Calculated properties

[r²SCAN] Ir3La6Se in P2_1/m: nearest neighbours (La–Ir) = 2.77 Å, nearest neighbours (La–Se) = 3.19 Å
[r²SCAN] Al16Os7Sc6 in Fm-3m: nearest neighbours (Os–Al) = 2.52 Å, nearest neighbours (Sc–Al) = 2.92 Å
[r²SCAN] In4NiYb in Cmcm: nearest neighbours (Ni–In) = 2.56 Å, nearest neighbours (In–In) = 2.95 Å, nearest neighbours (Yb–In) = 3.24 Å
[r²SCAN] Ga2ZnAg4Ca in R-3m: nearest neighbours (Ag–Zn) = 2.55 Å, nearest neighbours (Ag–Ga) = 2.60 Å, nearest neighbours (Ca–Ag) = 3.16 Å